Calculated properties

compound	case	theory	remark	ground-state QTAIM charge of O [e]	atoms-in-molecules (AIM) charge on O with the core vacancy present and its charge counted [e]
α-cristobalite SiO2(101) with 4.9 single silanols per nm²	surface O atom (bonded to Si, and to Mo of the adsorbate; 0.3 Å below the adsorbate-free surface's top heavy atom) beside the adsorbed product of the step O-Mo(NMe2)3* → O-MoH(NMe2)2* + MeN=CH2 (earlier: Mo(NMe2)4 binds at O-H and loses NMe2 as HNMe2), coverage 0.61 per nm²	r²SCAN on r²SCAN+rVV10 geometries	not fully relaxed in its magnetic state; the product may have lower forms	-1.42	-0.84